{"formula": "rhombohedral Sc4Hf3ZrN8", "sg": "#166", "case": "neutral Sc-site vacancy (site 2 of 2), 32-atom cell, from the pure elements", "xc": "DFT (r2SCAN)", "formation energy [eV]": 3.78}
{"formula": "(10-10) trigonal V2W surface", "sg": "#164", "case": "14.7 Å film", "xc": "DFT-PBEsol", "surface energy per unit area [J/m²]": 3.21}
{"formula": "trigonal Pt4PdCu7", "sg": "#164", "xc": "DFT-PBEsol", "formation energy per atom [eV atom⁻¹]": -0.11}
{"formula": "trigonal V2CS2", "sg": "#164", "case": "freestanding sheet, 2 layers", "xc": "r²SCAN+D3(BJ)", "avg. NN distance r_NN [angstrom]": 2.180, "geometric thickness (center to center of the outermost atoms) [angstrom]": 13.65, "mean interlayer distance [angstrom]": 8.355}